Simulation summary

* Ga-doped 3C-SiC (F-43m, 4.5×10²⁰ cm⁻³, 0.926% of C sites substituted), periodic array of neutral dopants, at the undoped r2SCAN lattice, no spin-orbit coupling: TASK on r2SCAN geometries (remark: not checked against measurements) hole–dopant scattering potential (rms matrix element × cell volume) for states 0.48 Å⁻¹ apart and 0.05 eV from the band edge 95 eV Å³
* SiGe (F-43m) with Al on 1.56% of the Si sites (3.7×10²⁰ cm⁻³), ordered alloy, periodic array of neutral dopants, at the undoped r2SCAN lattice, no spin-orbit coupling: TASK on r2SCAN geometries (remark: not checked against measurements) hole–dopant scattering potential (rms matrix element × cell volume) for states 0.49 Å⁻¹ apart and 0.26 eV from the band edge 47 eV Å³
* InAs (F-43m) with C on 1.56% of the As sites (2.8×10²⁰ cm⁻³), periodic array of neutral dopants, at the undoped r2SCAN+rVV10 lattice, no spin-orbit coupling: DFT (r2SCAN) (remark: not checked against measurements) hole–dopant scattering potential (rms matrix element × cell volume) for states 0.45 Å⁻¹ apart and 0.17 eV from the band edge 11 eV Å³
* Si-substituted GaAs (F-43m, 3.7% Si occupancy on the As site, 8.1×10²⁰ cm⁻³), periodic array of neutral dopants, at the undoped r2SCAN lattice, no spin-orbit coupling: TASK on r2SCAN geometries (remark: not checked against measurements) hole–dopant scattering potential (rms matrix element × cell volume) for states 0.64 Å⁻¹ apart and 0.34 eV from the band edge 47 eV Å³
* In-doped Si (Fd-3m, 2.3×10²⁰ cm⁻³, 0.463 at.% substitutional In), periodic array of neutral dopants, at the undoped r2SCAN lattice, no spin-orbit coupling: LAK on r2SCAN geometries (remark: not checked against measurements) hole–dopant scattering potential (rms matrix element × cell volume) for states 0.39 Å⁻¹ apart and 0.12 eV from the band edge 210 eV Å³
* 2H polytype of MoS<sub>2</sub> (P63/mmc) with tantalum replacing 12.5% of the molybdenum (2.3×10²¹ dopant atoms per cm³), bulk layered crystal, periodic array of neutral dopants, at the undoped r2SCAN+rVV10 lattice, no spin-orbit coupling: r2SCAN on r2SCAN+rVV10 geometries (remark: not checked against measurements) hole–dopant scattering potential (rms matrix element × cell volume) for states 1.14 Å⁻¹ apart and 0.90 eV from the band edge 67 eV Å³
* In-substituted SiGe (F-43m, 0.926% In occupancy on the Ge site, 2.2×10²⁰ cm⁻³), ordered alloy, periodic array of neutral dopants, at the undoped r2SCAN lattice, no spin-orbit coupling: TASK on r2SCAN geometries (remark: not checked against measurements) hole–dopant scattering potential (rms matrix element × cell volume) for states 0.38 Å⁻¹ apart and 0.14 eV from the band edge 170 eV Å³
* Ge (Fd-3m) with B on 1.56% of the Ge sites (6.8×10²⁰ cm⁻³), periodic array of neutral dopants, at the undoped r2SCAN lattice, no spin-orbit coupling, conduction band edge taken at L: DFT (r2SCAN) (remark: not checked against measurements) hole–dopant scattering potential (rms matrix element × cell volume) for states 0.55 Å⁻¹ apart and 0.38 eV from the band edge 41 eV Å³
* 2H-MoS<sub>2</sub>:Nb (P63/mmc, [Nb] = 3.7×10²⁰ cm⁻³, 2% of Mo sites), bulk layered crystal, periodic array of neutral dopants, at the undoped r2SCAN+rVV10 lattice, no spin-orbit coupling: TASK on r2SCAN+rVV10 geometries (remark: not checked against measurements) hole–dopant scattering potential (rms matrix element × cell volume) for states 0.46 Å⁻¹ apart and 0.31 eV from the band edge 110 eV Å³
* 2H-WS<sub>2</sub>:V (P63/mmc, [V] = 3.7×10²⁰ cm⁻³, 2% of W sites), bulk layered crystal, periodic array of neutral dopants, at the undoped r2SCAN+rVV10 lattice, no spin-orbit coupling: TASK on r2SCAN+rVV10 geometries (remark: not checked against measurements) hole–dopant scattering potential (rms matrix element × cell volume) for states 0.46 Å⁻¹ apart and 0.34 eV from the band edge 130 eV Å³
* Tl-doped Ge (Fd-3m, 6.8×10²⁰ cm⁻³, 1.56 at.% substitutional Tl), periodic array of neutral dopants, at the undoped r2SCAN lattice, no spin-orbit coupling, conduction band edge taken at L: DFT (r2SCAN) (remark: not checked against measurements) hole–dopant scattering potential (rms matrix element × cell volume) for states 0.55 Å⁻¹ apart and 0.38 eV from the band edge 120 eV Å³
* Si<sub>3</sub>Ge (P-4m2) with a substitutional Ga concentration of 2.5×10²⁰/cm³ (2.08% of Ge lattice sites), ordered alloy, periodic array of neutral dopants, at the undoped r2SCAN lattice, no spin-orbit coupling: DFT (r2SCAN) (remark: not checked against measurements) hole–dopant scattering potential (rms matrix element × cell volume) for states 0.40 Å⁻¹ apart and 0.08 eV from the band edge 200 eV Å³
* Ga-substituted SiGe (F-43m, 3.12% Ga occupancy on the Si site, 7.3×10²⁰ cm⁻³), ordered alloy, periodic array of neutral dopants, at the undoped r2SCAN lattice, no spin-orbit coupling: HSE06 on r2SCAN geometries (remark: not checked against measurements) hole–dopant scattering potential (rms matrix element × cell volume) for states 0.57 Å⁻¹ apart and 0.34 eV from the band edge 70 eV Å³
* 2H-WS<sub>2</sub>:Ta (P63/mmc, [Ta] = 3.7×10²⁰ cm⁻³, 2% of W sites), bulk layered crystal, periodic array of neutral dopants, at the undoped r2SCAN+rVV10 lattice, no spin-orbit coupling: LAK on r2SCAN+rVV10 geometries (remark: not checked against measurements) hole–dopant scattering potential (rms matrix element × cell volume) for states 0.46 Å⁻¹ apart and 0.34 eV from the band edge 120 eV Å³
* 3C-SiC (F-43m) with B on 6.25% of the C sites (3.0×10²¹ cm⁻³), periodic array of neutral dopants, at the undoped r2SCAN lattice, no spin-orbit coupling: TASK on r2SCAN geometries (remark: not checked against measurements) hole–dopant scattering potential (rms matrix element × cell volume) for states 1.02 Å⁻¹ apart and 0.17 eV from the band edge 110 eV Å³
* Si<sub>3</sub>Ge (P-4m2) with a substitutional In concentration of 7.5×10²⁰/cm³ (2.08% of Si lattice sites), ordered alloy, periodic array of neutral dopants, site beside 2 Si and 2 Ge, at the undoped r2SCAN lattice, site symmetry mm2, no spin-orbit coupling: DFT (r2SCAN) (remark: not checked against measurements; another form is close in energy, and other methods may prefer it) hole–dopant scattering potential (rms matrix element × cell volume) for states 0.57 Å⁻¹ apart and 0.32 eV from the band edge 140 eV Å³